| crystal | system | theory | remark | share of the conduction band edge on Re [%] | spin splitting of the conduction band edge (minority minus majority) [eV] |
|---|---|---|---|---|---|
| WSe2 (2H polytype, P63/mmc) containing 3.2×10²⁰ Re atoms per cm³ on 2% of its W lattice sites | layered bulk, q = 0 dopants in a periodic supercell, cell fixed at the host r2SCAN+rVV10 lattice, dopant site mm2, spin-orbit coupling not included | TASK on r²SCAN+rVV10 geometries | not checked against measurements; another form is close in energy, and other methods may prefer it | 5.7 | -0.046 |